Calculated properties

DFT-LDA gives Si3Ni2 (space group I4/mmm) a volume of 11.6 Å³ per atom.

PET-OMAD-S (machine-learned potential) gives Sn5Si3 (space group Cm) a volume of 28.7 Å³ per atom.

HISS predicts that Hf2PdAu3 (space group P4mm) has a volume of 17.9 Å³ per atom.

PET-OMAD-S (machine-learned potential) gives BaSeO3 (space group P2_1/m) a volume of 17.1 Å³ per atom.